First-principles data

Within PET-OMAD-S (machine-learned potential), B$_5$Al$_2$As$_3$Sb$_4$ in R3m is found to have a V/N of 18.4 Å³ per atom.
Within r²SCAN, HfV2SiC4 in P3m1 is found to have a V/N of 12.1 Å³ per atom.
Within PBEsol, NiPtIr$_6$ in P4/nmm is found to have a V/N of 13.8 Å³ per atom.
Within PBEsol, Ag$_3$NbSeTe$_3$ in R3m is found to have a V/N of 30.3 Å³ per atom.
Within HSE06, Au$_2$CuSn$_4$ in R$\bar{3}$m is found to have a V/N of 22.8 Å³ per atom.
Within PET-OMat-S (machine-learned potential), BiTiF$_6$ in R$\bar{3}$ (remark: doubtful: it relaxed to a cell whose proportions differ from the given one's by over 8%) is found to have a V/N of 18.2 Å³ per atom.
Within PET-OMAD-S (machine-learned potential), Y$_5$SiS$_4$ in I4/m is found to have a V/N of 21.1 Å³ per atom.
Within rev-vdW-DF2, La4Al3Cd in C2/m is found to have a V/N of 27.4 Å³ per atom.
Within PBEsol, SrBeSi in Pnma is found to have a V/N of 21.8 Å³ per atom.
Within rVV10, C$_6$H$_4$Br$_2$O$_2$S in Pc is found to have a V/N of 13.3 Å³ per atom.
MnNbCo$_4$ in F$\bar{4}$3m was studied in MACE-MPA-0 (machine-learned potential), where its V/N equals 12.4 Å³ per atom.
Within PET-OMAD-S (machine-learned potential), ScPd$_2$Ga$_4$ in R$\bar{3}$m is found to have a V/N of 16.4 Å³ per atom.
orthorhombic Zn₄SeSTe₂ in No. 42 was studied in PBEsol, where its V/N equals 24.2 Å³ per atom.
Within SevenNet-l3i5 (machine-learned potential), Ta$_{12}$RhAuSb$_2$ in Pmm2 is found to have a V/N of 18.2 Å³ per atom.
CaCoNiGa$_2$ in P4$_2$/mmc was studied in r²SCAN, where its V/N equals 16.4 Å³ per atom.
Ni$_2$AgS$_4$ in P2/m was studied in PBEsol, where its V/N equals 16.5 Å³ per atom.